DFT results

1. GeO2-on-germanium system with (001) substrate orientation, Ge atom (bonded to 3 O at 1.75 to 1.78 Å and 1 Ge at 2.62 Å; 1.5 Å from the defect's centre; 2.3 Å into the amorphous GeO2 from the interface) at an O vacancy (charge 0; 2.6 Å into the amorphous GeO2 from the interface) in a stack: DFT-HSE06 (remark: one small model of the interface) q_Ge (IAO, ground state) 1.25 e